DFT results

Crystal & Symmetry & Case & experimental value & Functional & Remark & Result \\
\hline
trigonal Zn2Cd4S3Se3 & P3m1, No. 156 & - & - & MACE-MPA-0 (machine-learned potential) & - & volume 26.0 Å³ per atom \\
cubic Laves phase Cr2Ta & - & - & - & PBEsol & - & Poisson's ratio (Hill average) 0.357; longitudinal speed of sound in a polycrystal 5.641 km/s; transverse speed of sound in a polycrystal 2.659 km/s; elastic Debye temperature 375.0 K \\
Sc2SbBi & P63/mmc & +0.5% biaxial strain in the (0001) plane & - & r2SCAN & - & volume 26.7 Å³ per atom \\
PdSe2Br6 & P-1 & - & - & r²SCAN+D3(BJ) & - & volume 30.7 Å³ per atom \\
Pt4S3Se3Te2 & P3m1 & - & - & r²SCAN+rVV10 & - & lowest optical phonon at the zone centre (negative if imaginary) 15.78 cm⁻¹ \\
BaSrO4 & Cmmm & -0.5% biaxial strain in the (100) plane & - & r2SCAN & - & lattice constant a 5.235 Å; lattice constant b 6.729 Å; lattice constant c 5.195 Å; density 5.243 g/cm³; mean distance to the nearest neighbour 1.863 Å; shortest distance from Sr to its first shell of neighbours 2.619 Å \\
orthorhombic In2B2N3As & Pmm2, No. 25 & - & - & r2SCAN & - & density of states within about 0.2 eV of the Fermi level 0.238 states/eV per atom \\
rhombohedral Zr3N & R-3c, No. 167 & - & - & MACE-MPA-0 (machine-learned potential) & without LO-TO splitting & top optical phonon 471 cm⁻¹ \\
rhombohedral AlGa2In2As5 & R3m, No. 160 & - & - & r2SCAN & without LO-TO splitting & top optical phonon 365 cm⁻¹ \\
cubic W4HfSc & F-43m, No. 216 & - & - & r2SCAN & - & volume 18.2 Å³ per atom \\
orthorhombic AlGaIn2As4 & Amm2, No. 38 & at the lattice parameters of In2GaAlSb4 & - & r²SCAN+D4 & - & calculated band gap 0.00 eV \\
MgCd2Zn2Te5 & Imm2 & - & - & PBEsol & - & transverse speed of sound in a polycrystal 1.742 km/s; elastic Debye temperature 184.3 K \\
trigonal Cd2SrBa2 & P-3m1, No. 164 & - & - & vdW-DF3-opt2 & - & density of states within about 0.2 eV of the Fermi level 1.246 states/eV per atom \\
tetragonal ordered AlW0.5Mo0.5 & P4mm, No. 99 & - & - & PBEsol & - & volume 15.1 Å³ per atom \\
orthorhombic SiC & Pnnm, No. 58 & - & SiC (phase not stated): shear modulus = 168.3 GPa (298 K, sample density 3.128 g/cm3), Young's modulus = 400 GPa (fibre), Knoop hardness = 25.5 GPa (298 K), longitudinal speed of sound = 13.06 km/s (approximate); SiC (α, P63mc): Poisson's ratio = 0.14 & r2SCAN & - & shear modulus (Hill average) 174.5 GPa; Young's modulus (Hill average) 409.9 GPa; Poisson's ratio (Hill average) 0.175; Vickers hardness (empirical estimate) 26.35 GPa; longitudinal speed of sound in a polycrystal 12.01 km/s \\
orthorhombic PtCu & Pmma, No. 51 & - & - & HISS & - & volume 13.5 Å³ per atom \\
rhombohedral MgSrAsCl & R3m, No. 160 & - & - & HSE06 & - & calculated smallest direct gap 2.314 eV \\
rhombohedral IrCaGe2 & R-3m, No. 166 & - & - & HSE06 & - & elastic Debye temperature 237.9 K \\
rhombohedral Ti3C2 & R-3c, No. 167 & at the lattice parameters of Mo3C2 & - & PBEsol & - & density of states within about 0.2 eV of the Fermi level 0.589 states/eV per atom \\
orthorhombic NbTa2CN2 & Ama2, No. 40 & - & - & HISS+SOC & - & density of states within about 0.4 eV of the Fermi level 0.168 states/eV per atom \\
orthorhombic Al5N2P2As & Imm2, No. 44 & - & - & PBEsol & - & static permittivity 12.7 \\
tetragonal AlB3N4 & P-4m2, No. 115 & +3.6% biaxial strain parallel to (001), zero out-of-plane strain & - & r2SCAN & - & mean distance to the nearest neighbour 1.667 Å; shortest distance from Al to its first shell of neighbours 1.844 Å; longest distance from Al to its first shell of neighbours 1.844 Å \\
trigonal TiBaP2O8 & P-3m1, No. 164 & - & - & SOGGA11 & without LO-TO splitting & top optical phonon 1150 cm⁻¹ \\
InGaAl2SbAs3 & Cm & - & - & PBEsol & - & volume 25.5 Å³ per atom \\